Computed values

CdZr (P4/mmm, tetragonal) was studied in DFT-r2SCAN, where its maximum on-site magnetic moment equals 0.56 Bohr magnetons and its magnitude of the spin polarisation of the Fermi-level density of states equals 0.0 %. TiSb (P213) was studied in DFT-PBEsol, where its net spin moment equals 0.0 μB/atom. As measured, PtK2Br6 (Fm-3m) has a density of 4.66 g/cm³ (297 K). Within DFT-PBE, vacancy-ordered double perovskite PtK2Br6 is found to have a calculated density of 4.23 g/cc, an energy relative to competing phases of -70 meV per atom and an atomization energy per atom of 2.73 eV/atom. As measured, ZnSO4 (phase not stated) has a formation enthalpy of -982.8 kJ/mol (298 K, anhydrous). Within DFT-PBE, ZnSO4 (C2221) is found to have a ΔEf of -1.4 eV/atom.